amorphous InGaZnO$_4$ with a low mass density of 4.75 g cm⁻³, In atom (bonded to 4 O and 1 H; to 6 O without the defect; 1.91 Å from the defect) at an O vacancy holding one H (charge -1; as H on metal; the missing O was bonded to 1 In and 3 Zn; nearest metals Zn at 1.7 Å, In at 2.0 Å, Zn at 2.3 Å, Zn at 3.1 Å and Zn at 3.2 Å)
functional: r²SCAN
remark: such values missed their lab check, which had only other elements; a learned potential made the glass; it may ionize in a larger cell; metals trap two of the electrons, and in HSE06 such forms are almost never as stable as charge +1
quadrupole coupling C_Q of ¹¹⁵In: -163 MHz
field-gradient asymmetry η: 0.68